Simulation summary

Q: What does r²SCAN on r²SCAN+rVV10 geometries give for a C atom (bonded to O and Ru, and to 3 Mo of the surface) of intact adsorbed tricarbonyl(1,3-cyclohexadiene)ruthenium on Mo(110), with half a layer of O in threefold hollows (2×1) (coverage 0.89 per nm²) (remark: at best metastable, as a reacted form is lower)?
A: The Bader charge on C in the ground state is 0.04 e, the Q_Bader of C (final state, incl. core-hole charge) is -0.56 e and the ΔN_Bader of the adsorbate (core-hole state minus ground state, overestimates charge transfer) is 1.09.

Task: estimate the r²SCAN on r²SCAN+rVV10 geometries result for a C atom (in C13H17HfO; bonded to 3 C and Hf) of the adsorbed product of the step O-H* + Hf(MeCp)2Me(OMe) → O-Hf(MeCp)2(OMe)* + CH4 on hydroxylated α-Al2O3(0001) (15.3 bridging OH/nm²) (adsorbate coverage of 0.73 per nm²) (remark: the product may have lower forms).
Answer: Bader charge on C in the ground state -0.20 e, Q_Bader of C (final state, incl. core-hole charge) -1.27 e and ΔN_Bader of the adsorbate (core-hole state minus ground state, overestimates charge transfer) 0.14

Task: estimate the r²SCAN on r²SCAN+rVV10 geometries result for a C atom (in a molecule with no bond to the surface; bonded to 3 C and Hf; one of 2 alike) of intact adsorbed Hf(MeCp)2Me(OMe) on amorphous SiO2 with 4.1 Si-CH3 per nm² (coverage 0.69 per nm²) (remark: one small patch, and a learned potential made the glass).
Answer: Bader charge on C in the ground state -0.15 e, Q_Bader of C (final state, incl. core-hole charge) -1.27 e, ΔN_Bader of the adsorbate (core-hole state minus ground state, overestimates charge transfer) 0.04 and spread of initial-state C 1s binding-energy shifts over like sites (maximum minus minimum) 0.25 eV

Task: estimate the r²SCAN on r²SCAN+rVV10 geometries result for a C atom (bonded to 3 H and Si; one of 3 alike) of intact adsorbed SiMe3Cl on clean Ru(0001) (adsorbate coverage of 0.99 per nm²) (remark: at best metastable, as a reacted form is lower).
Answer: Bader charge on C in the ground state -0.76 e, Q_Bader of C (final state, incl. core-hole charge) -1.45 e, ΔN_Bader of the adsorbate (core-hole state minus ground state, overestimates charge transfer) 0.34 and spread of initial-state C 1s binding-energy shifts over like sites (maximum minus minimum) 0.15 eV

Q: What does r²SCAN on r²SCAN+rVV10 geometries give for a C atom (in C4H12NSi; bonded to 3 H and N; one of 2 alike) of reacted SiMe2(NMe2)2 (split into C4H12NSi (on Hf and O) and C2H6N (on Hf)) on pristine (-111) facet of m-HfO2 (adsorbate coverage of 0.76 per nm²) (remark: other products may be lower)?
A: The Bader charge on C in the ground state is 0.31 e, the Q_Bader of C (final state, incl. core-hole charge) is -0.78 e, the ΔN_Bader of the adsorbate (core-hole state minus ground state, overestimates charge transfer) is 0.14 and the spread of initial-state C 1s binding-energy shifts over like sites (maximum minus minimum) is 0.07 eV.